Calculated properties

Crystal  Symmetry  Case  Functional  Remark  Electron work function [eV]
RuSn3Y (100)  No. 107  7.0 Å film  r²SCAN  doubtful: the cell's symmetry or starting geometry may have kept it from a lower structure  4.22
BaSn2Zn (001)  No. 63  7.1 Å film  GGA-PBEsol  -  3.87
InPt3Rh (001)  No. 63  7.9 Å film  r2SCAN+D3(BJ)-ATM  -  5.07
B2Ta2W  -  slab cut parallel to the (100) plane, about 12 Å thick (on the ordered crystal's own axes), with Mo for the outermost Ta  HSE  -  4.63